monoclinic GeSiO4 (space group P21/c), (010) slab, t_film = 10.9 Å by DFT-PBE -> average nearest-neighbour interatomic distance 1.780 Å, film thickness measured between the outermost atomic centers 10.63 Å, separation of the closest pair of atoms 1.714 Å
CuPt-ordered In2SbAs, (11-20) slab, t_film = 4.4 Å by PET-MAD-S 1.6 (machine-learned potential) -> E_surf 0.4 J/m²